Simulation summary

[r2SCAN] Nb2Ni3Ge in P6_3/mmc, no. 194: optical dielectric constant (real part, 633 nm) = -1.1, ε″(633 nm) = 25
[r2SCAN] Th7Pb in Fm-3m, no. 225: optical dielectric constant (real part, 633 nm) = -20, ε″(633 nm) = 29
[r2SCAN] YMg8Ni4 in I4/mmm, no. 139: optical dielectric constant (real part, 633 nm) = -3.6, ε″(633 nm) = 16
[r²SCAN+rVV10] La5SnBi4 in I4/m, no. 87: optical dielectric constant (real part, 633 nm) = 6.4, ε″(633 nm) = 9.0
[r2SCAN] LaZrIr in P4/nmm: optical dielectric constant (real part, 633 nm) = 0.15, ε″(633 nm) = 15
[r2SCAN] Ba2Ir5B4 in Fmmm, no. 69: optical dielectric constant (real part, 633 nm) = 6.0, ε″(633 nm) = 18
[r²SCAN+rVV10] ZnAu2SiTe4 in I-42m, no. 121: optical dielectric constant (real part, 633 nm) = 11, ε″(633 nm) = 6.2
[r2SCAN] Hf2RhCu in P4/mmm, no. 123: optical dielectric constant (real part, 633 nm) = -5.6, ε″(633 nm) = 13